Computed values

According to r2SCAN+rVV10, a-In$_{0.72}$Sn$_{0.28}$O$_{1.64}$ (remark: a learned potential made the glass) has a mean Z*_In of 3.32 e, a mean Z*_O of -2.14 e and a mean Z*_Sn of 4.04 e. According to r2SCAN+rVV10, a-Ti$_{0.68}$Zr$_{0.32}$O$_{2}$ (remark: a learned potential made the glass) has a mean Z*_O of -2.62 e, a mean Z*_Ti of 5.13 e and a mean Z*_Zr of 5.44 e. At the r2SCAN+rVV10 level, a-Ta$_{2}$O$_{5}$-BaO-TiO$_{2}$-GeO$_{2}$ (25 mol% Ta$_{2}$O$_{5}$, 21.2 mol% TiO$_{2}$ and 15 mol% GeO$_{2}$, balance BaO) (remark: a learned potential made the glass) shows a mean Z*_Ba of 2.86 e, a mean Z*_Ge of 3.61 e, a mean Z*_O of -2.24 e, a mean Z*_Ta of 5.45 e and a mean Z*_Ti of 4.36 e. According to r2SCAN+rVV10, amorphous Si50B22Na18Al10 oxide (remark: a learned potential made the glass) has a mean Z*_Al of 2.58 e, a mean Z*_B of 2.14 e, a mean Z*_Na of 1.10 e, a mean Z*_O of -1.58 e and a mean Z*_Si of 3.10 e. At the r2SCAN+rVV10 level, amorphous Al$_{2}$O$_{3}$-doped HfO$_{2}$ (13.6 mol% Al$_{2}$O$_{3}$) (remark: a learned potential made the glass) shows a mean Z*_Al of 3.02 e, a mean Z*_Hf of 4.86 e and a mean Z*_O of -2.35 e. According to r2SCAN+rVV10, a-Nb$_{2}$O$_{5}$-SiO$_{2}$-TiO$_{2}$ (24.6 mol% SiO$_{2}$ and 11.5 mol% TiO$_{2}$, balance Nb$_{2}$O$_{5}$) (remark: a learned potential made the glass; the cells have voids) has a mean Z*_Nb of 6.09 e, a mean Z*_O of -2.40 e, a mean Z*_Si of 4.23 e and a mean Z*_Ti of 5.05 e. At the r2SCAN+rVV10 level, a-Ge$_{0.3}$Si$_{0.3}$Se$_{0.4}$ (remark: a learned potential made the glass) shows a mean Z*_Ge of 0.94 e, a mean Z*_Se of -1.64 e and a mean Z*_Si of 1.23 e. At the r2SCAN+rVV10 level, amorphous In90Zn10 oxide (remark: a learned potential made the glass) shows a mean Z*_In of 3.23 e, a mean Z*_O of -2.15 e and a mean Z*_Zn of 2.15 e. According to r2SCAN+rVV10, a-Se$_{58}$Ge$_{35}$Ga$_{7}$ (remark: a learned potential made the glass) has a mean Z*_Ga of 2.46 e, a mean Z*_Ge of 2.29 e and a mean Z*_Se of -1.68 e. According to r2SCAN+rVV10, a-Al$_{0.92}$Sc$_{0.08}$O$_{1.5}$ (remark: a learned potential made the glass) has a mean Z*_Al of 2.77 e, a mean Z*_O of -1.88 e and a mean Z*_Sc of 3.48 e. According to r2SCAN+rVV10, amorphous B43N29C28 at 3.231 g/cm³ (remark: a learned potential made the glass; the glass is under strong stress) has a mean Z*_B of 1.80 e, a mean Z*_C of -0.60 e and a mean Z*_N of -2.08 e. According to r2SCAN+rVV10, amorphous Ge35Sb15S50 (remark: a learned potential made the glass) has a mean Z*_Ge of 2.21 e, a mean Z*_S of -2.02 e and a mean Z*_Sb of 1.51 e. At the r2SCAN+rVV10 level, a-Se$_{62}$Si$_{38}$ (remark: a learned potential made the glass) shows a mean Z*_Se of -1.17 e and a mean Z*_Si of 1.91 e. According to r2SCAN+rVV10, amorphous Si oxynitride with 48% N (remark: a learned potential made the glass) has a mean Z*_N of -2.19 e, a mean Z*_O of -1.85 e and a mean Z*_Si of 3.25 e. At the r2SCAN+rVV10 level, a-Al$_{0.73}$La$_{0.27}$O$_{1.15}$N$_{0.24}$ (remark: a learned potential made the glass) shows a mean Z*_Al of 2.64 e, a mean Z*_La of 3.98 e, a mean Z*_N of -2.41 e and a mean Z*_O of -2.12 e. According to r2SCAN+rVV10, a-Si$_{0.78}$Al$_{0.22}$O$_{0.67}$N$_{0.82}$ (remark: a learned potential made the glass) has a mean Z*_Al of 2.77 e, a mean Z*_N of -2.26 e, a mean Z*_O of -1.91 e and a mean Z*_Si of 3.22 e. According to r2SCAN+rVV10, a-Ge$_{45}$Se$_{38}$As$_{17}$ (remark: a learned potential made the glass) has a mean Z*_As of -0.61 e, a mean Z*_Ge of 1.79 e and a mean Z*_Se of -1.86 e. At the r2SCAN+rVV10 level, amorphous Hf50Lu50 oxide (remark: a learned potential made the glass) shows a mean Z*_Hf of 4.77 e, a mean Z*_Lu of 3.67 e and a mean Z*_O of -2.42 e. At the r2SCAN+rVV10 level, amorphous B$_{2}$O$_{3}$/Al$_{2}$O$_{3}$-doped SiO$_{2}$ (19.1 mol% B$_{2}$O$_{3}$ and 4.3 mol% Al$_{2}$O$_{3}$) (remark: a learned potential made the glass) shows a mean Z*_Al of 2.63 e, a mean Z*_B of 2.24 e, a mean Z*_O of -1.59 e and a mean Z*_Si of 3.23 e. At the r2SCAN+rVV10 level, a-Al$_{2}$O$_{3}$-Y$_{2}$O$_{3}$-SiO$_{2}$ (34.7 mol% SiO$_{2}$ and 23.1 mol% Y$_{2}$O$_{3}$, balance Al$_{2}$O$_{3}$) (remark: a learned potential made the glass) shows a mean Z*_Al of 2.75 e, a mean Z*_O of -1.92 e, a mean Z*_Si of 3.17 e and a mean Z*_Y of 3.64 e. According to r2SCAN+rVV10, a-ZnO-SnO$_{2}$-Ga$_{2}$O$_{3}$ (40.4 mol% SnO$_{2}$ and 6.4 mol% Ga$_{2}$O$_{3}$, balance ZnO) (remark: a learned potential made the glass) has a mean Z*_Ga of 3.01 e, a mean Z*_O of -2.06 e, a mean Z*_Sn of 3.98 e and a mean Z*_Zn of 2.19 e. According to r2SCAN+rVV10, a-Ta$_{2}$O$_{5}$-HfO$_{2}$-SiO$_{2}$ (21.7 mol% HfO$_{2}$ and 11.7 mol% SiO$_{2}$, balance Ta$_{2}$O$_{5}$) (remark: a learned potential made the glass) has a mean Z*_Hf of 5.54 e, a mean Z*_O of -2.42 e, a mean Z*_Si of 4.01 e and a mean Z*_Ta of 6.02 e. At the r2SCAN+rVV10 level, amorphous B$_{2}$O$_{3}$-doped SiO$_{2}$ (19 mol% B$_{2}$O$_{3}$) (remark: a learned potential made the glass) shows a mean Z*_B of 2.19 e, a mean Z*_O of -1.57 e and a mean Z*_Si of 3.23 e. According to r2SCAN+rVV10, a-Ga$_{0.62}$In$_{0.38}$O$_{1.5}$ (remark: a learned potential made the glass) has a mean Z*_Ga of 2.95 e, a mean Z*_In of 3.26 e and a mean Z*_O of -2.05 e. According to r2SCAN+rVV10, amorphous La58Nb42 oxide (remark: a learned potential made the glass) has a mean Z*_La of 4.30 e, a mean Z*_Nb of 5.39 e and a mean Z*_O of -2.47 e. At the r2SCAN+rVV10 level, a-Se$_{71}$Ge$_{29}$ (remark: a learned potential made the glass) shows a mean Z*_Ge of 2.29 e and a mean Z*_Se of -0.94 e. According to r2SCAN+rVV10, amorphous In48Sn25Ga18Al9 oxide (remark: a learned potential made the glass) has a mean Z*_Al of 2.88 e, a mean Z*_Ga of 2.96 e, a mean Z*_In of 3.28 e, a mean Z*_O of -2.07 e and a mean Z*_Sn of 4.02 e. According to r2SCAN+rVV10, amorphous Ta64Hf36 oxide (remark: a learned potential made the glass) has a mean Z*_Hf of 5.22 e, a mean Z*_O of -2.42 e and a mean Z*_Ta of 5.85 e. According to r2SCAN+rVV10, a-Te$_{61}$Si$_{22}$In$_{17}$ (remark: a learned potential made the glass) has a mean Z*_In of 2.70 e, a mean Z*_Si of 1.69 e and a mean Z*_Te of -1.33 e. According to r2SCAN+rVV10, a-SnO$_{2}$-ZrO$_{2}$-MgO-Ga$_{2}$O$_{3}$ (28.6 mol% ZrO$_{2}$, 22 mol% MgO and 9.9 mol% Ga$_{2}$O$_{3}$, balance SnO$_{2}$) (remark: a learned potential made the glass) has a mean Z*_Ga of 3.05 e, a mean Z*_Mg of 2.15 e, a mean Z*_O of -2.16 e, a mean Z*_Sn of 4.05 e and a mean Z*_Zr of 4.91 e.